HSE06 run on Cs3KAg2SbBi (Pm) (remark: doubtful: it includes the strain energy of another functional's geometry) finished: enthalpy of mixing ΔH_mix from the Amm2 end members K4Ag2SbBi and Cs4Ag2SbBi = 6.683 meV/atom
PBE run on CsK3Ag2SbBi (Pm) finished: enthalpy of mixing ΔH_mix from the Amm2 end members K4Ag2SbBi and Cs4Ag2SbBi = 12.79 meV/atom